DFT results

r2SCAN with HSE06 band edges predicts that hydrogen in an interstitial position in tetragonal MgBeS2 [I-42d] has a transition level above valence band (+1/-1) of 2.33 eV and a transition level below conduction band (+1/-1) of 1.85 eV.

r2SCAN with HSE06 band edges predicts that copper in an interstitial position in triclinic sodium metaphosphate [P-1] (Δμ at the growth limit of lowest defect ΔHf) has a formation energy with Fermi level at valence band top (charge +3) of -2.70 eV, a formation energy with Fermi level at valence band top (charge +2) of -3.33 eV, a formation energy with Fermi level at valence band top (charge +1) of -1.72 eV, a formation energy with Fermi level at valence band top (charge 0) of 3.98 eV and a formation energy with Fermi level at valence band top (charge -1) of 8.06 eV.

DD-RSH-CAM predicts that a platinum self-interstitial in orthorhombic Rb2Pt3S4 [Fmmm] has a transition level above valence band (+2/+1) of 0.23 eV, a transition level below conduction band (+2/+1) of 2.80 eV, a transition level above valence band (+1/0) of 0.97 eV and a transition level below conduction band (+1/0) of 2.07 eV.

r2SCAN with HSE06 band edges predicts that an iron atom occupying a molybdenum lattice site in tetragonal BaMo4O8(PO4)2 [I-42m] (Δμ at the growth limit of lowest defect ΔHf) (remark: further charges may be stable) has a formation energy with Fermi level at valence band top (charge 0) of 2.54 eV and a formation energy with Fermi level at valence band top (charge -1) of 3.74 eV.